At the r2SCAN+rVV10 level, interstitially incorporated H close to where an amorphous HfO₂ film meets a single layer of WS₂ (depth 0.4 Å in 1L-WS₂ (from interface 2), 1 O neighbours at q = +1, 1 Hf neighbours at q = -1) (remark: one site in one model; a metastable level in HSE06; the same calculation in HSE06 missed its lab check) shows a transition level above valence band of monolayer WS2 (0/-1) of 1.06 eV.